First-principles data

| Formula | Case | Functional | Remark | O K-edge XAS peak cross-section (1st of 4 peaks) [Mb] | O K-edge XANES peak height (absolute cross section, 2nd of 4 peaks) [Mb] | Peak absorption cross section σ$_{peak}$ at the oxygen K edge (3rd peak out of 4) [Mb] | O K-edge XAS peak cross-section (peak 4 of 4) [Mb] |
|---|---|---|---|---|---|---|---|
| amorphous InGaZnO$_4$ quenched at 270 K/ps | O atom (neighbours Ga at 1.84 Å (which has 4 O), Ga at 1.95 Å (5 O), In at 2.13 Å (5 O)), quenched, defect-free, sample ID 3, 1 eV broadening applied, energy calibrant: measured ZnO peak | r2SCAN with half a core hole | not checked against measurements; a learned potential made the glass | 0.97 | 0.77 | 0.92 | 0.49 |